First-principles data

With r²SCAN, we obtain for the (010) surface of Ni4Si3B in Pm (no spin) a specific surface energy of 1.76 J/m^2.
Calculations on Tb2FeNiC2 in #132 with r²SCAN yield a ΔEf of -0.41 eV per atom.
With r²SCAN, we obtain for BaGeO2 in P-1 a ΔEf of -2.29 eV per atom.
With r2SCAN+rVV10, we obtain for Y5C2As4 in #12 a magnetic moment per atom of 0.00 μB/atom.
With r²SCAN, we obtain for YAuF6 in #33 a magnetic moment per atom of 0.00 μB/atom.
With PBEsol, we obtain for TiMoC2 in #194 a ΔEf of -0.62 eV per atom.
Calculations on ZnFe2S4 in #7 (transition: Curie) with HSE06 fit to orders yield a mean-field TC from exchange constants fitted to HSE06 energies of magnetic configurations of 1493 K, a HSE06 Weiss constant from a fit to ordered spin states of -1684 K and a magnon bandwidth from HSE06 energy mapping of 164 meV.
Calculations on ZnAl3O5 in #143 with r²SCAN yield a magnetic moment per atom of 0.00 μB/atom.
With r2SCAN+DMFT at 600 K, we obtain for ZrNbO4 in P-1 a share of the density of states projected onto magnetic ions at the poorer gap edge in dynamical mean-field theory (0 if there is no gap or a wide band sets it) of 0.00 %.
Calculations on Ca5P3 in Cmcm with HSE06 yield a computed E_gap of 0.00 eV.
Calculations on MgAgAs in #62 with r2SCAN+rVV10 yield a ΔEf of -0.34 eV per atom.
Calculations on MoGa2Si in #15 with r²SCAN yield a ΔEf of -0.16 eV per atom.